Calculated properties

Within TASK, C interstitial near the polar-face interfaces of SiO₂ on 4H-SiC, model 3 (0.6 Å into the amorphous SiO2 from interface 2, the C face, (000-1), of 4H-SiC against SiO2, bonded to 1 C + 1 O at charge +2, bonded to 1 C + 1 H + 1 O + 1 Si at charge -2) (remark: one site in one model; shallow levels aren't counted; includes a wider rearrangement of the stack) is found to have a q(EF = E_VBM), 4H-SiC of 2 e and an equilibrium defect charge with EF aligned to the bottom of the conduction band of 4H-SiC of 0.00 e.